DFT results

MnAs (P63/mmc), starting from the wurtzite structure by MS2 (remark: not the ground state; doubtful: it includes the strain energy of another functional's geometry) -> energy relative to the Pnma phase 281.5 meV atom⁻¹
TiSi (Pm-3m) by PET-MAD-S 1.6 (machine-learned potential) -> energy relative to the Pnma phase 461.6 meV atom⁻¹
NaCl-type SnS by PET-MAD-S 1.6 (machine-learned potential) (remark: doubtful: it includes the strain energy of another functional's geometry) -> energy relative to the Pnma phase 83.06 meV atom⁻¹
β-SnSe by MACE-MPA-0 (machine-learned potential) (remark: doubtful: it includes the strain energy of another functional's geometry) -> energy relative to the Pnma phase 10.86 meV atom⁻¹
rutile TiO2 (P42/mnm) by PBE -> energy relative to the Pnma phase 20.92 meV atom⁻¹
hexagonal YAlO3 by PBE -> energy relative to the Pnma phase 76.11 meV atom⁻¹
CsPbBr3 (Amm2) by LDA (remark: doubtful: it includes the strain energy of another functional's geometry) -> energy relative to the Pnma phase 22.69 meV atom⁻¹
CaCo2O4 (Fd-3m) by PBE (remark: doubtful: it includes the strain energy of another functional's geometry) -> energy relative to the Pnma phase 43.89 meV atom⁻¹
rock-salt GeS (Fm-3m) by PET-OMat-S (machine-learned potential) (remark: doubtful: it includes the strain energy of another functional's geometry) -> energy relative to the Pnma phase 49.60 meV atom⁻¹
rhombohedral BiFeO3 by revPBE (remark: not the ground state; doubtful) -> energy relative to the Pnma phase -1.40 meV atom⁻¹
GeSe (P63/mmc) by LDA (remark: doubtful: it includes the strain energy of another functional's geometry) -> energy relative to the Pnma phase 55.80 meV atom⁻¹
BaSi2 (I4/mmm) by PET-OMat-S (machine-learned potential) -> energy relative to the Pnma phase 293.6 meV atom⁻¹
LiFePO4 (I-4) by r2SCAN (remark: doubtful: it includes the strain energy of another functional's geometry) -> energy relative to the Pnma phase 71.16 meV atom⁻¹
PtSi (P63/mmc) by SCAN (remark: doubtful: it includes the strain energy of another functional's geometry) -> energy relative to the Pnma phase 73.01 meV atom⁻¹
B2 NiSi by MACE-MPA-0 (machine-learned potential) -> energy relative to the Pnma phase 228.6 meV atom⁻¹
cubic CaF2 by SevenNet-l3i5+D3(BJ) (machine-learned potential) -> energy relative to the Pnma phase -34.93 meV atom⁻¹